First-principles data

B20 CoSi, Al at the Co position, 6.25% Al substitution
functional: r²SCAN
a-axis lattice constant: 4.414 Å
average nearest-neighbor distance at the 13-coordinate dopant site: 2.562 Å
volume change per atom: 2.122 %

α-Np, (001) slab, 3.5 Å thick film
functional: LDA+SOC
work function: 3.5 eV

Zn12Sb5As3O24 [P1]
functional: optB86b-vdW
conduction-band effective mass: 1.89 mₑ

SrRh6Ge3Si [P-6m2, no. 187], neutral Si-on-Rh antisite (5-fold site), 33-atom cell, μi = μi(pure element)
functional: GGA-PBEsol
formation energy: 1.4 eV